{"formula": "Si", "case": "Ga_Si-Zn_Si associate, charge 0, spin 1/2, about Cs symmetry, nucleus: Si with 3 Si at 2.34 to 2.37 Å and 1 Ga at 2.38 Å, 4.53 Å from the atom with the most spin, mean of 2 alike", "xc": "PBEsol on HSE06 geometries", "remark": "probably depends on the cell's size", "integrated spin magnetization in the atom's Voronoi volume [electrons]": 0.018}
{"formula": "monoclinic HfO₂", "case": "point defect Ru_Hf, charge -1, spin 1/2, about C1 symmetry, nucleus: Hf with 7 O at 2.04 to 2.24 Å, 3.15 Å from the atom with the most spin", "xc": "DD-PBE0 on HSE06 geometries", "integrated spin magnetization in the atom's Voronoi volume [electrons]": 0.001}
{"formula": "3C-SiC", "sg": "F-43m", "case": "O on C's site next to a vacancy of C, 3C polytype, charge +1, spin 1/2, about Cs symmetry, nucleus: Si with 4 C at 1.88 to 1.91 Å, 3.06 Å from the atom with the most spin, mean of 2 alike", "xc": "r2SCAN on HSE06 geometries", "integrated spin magnetization in the atom's Voronoi volume [electrons]": 0.007}
{"formula": "beta-Si₃N₄", "case": "Al_Si-C_Si associate, charge 0, spin 1/2, about C1 symmetry, nucleus: Si with 4 N at 1.72 to 1.74 Å, 1.72 Å from the atom with the most spin, the lower in isotropic coupling's size of 2 such", "xc": "HSE06 hybrid DFT", "integrated spin magnetization in the atom's Voronoi volume [electrons]": 0.011, "s-orbital spin population in the atom's PAW sphere [electrons]": -0.003, "atomic p spin population ρp (PAW sphere) [electrons]": -0.005, "atomic d spin population ρd (PAW sphere) [electrons]": 0.010}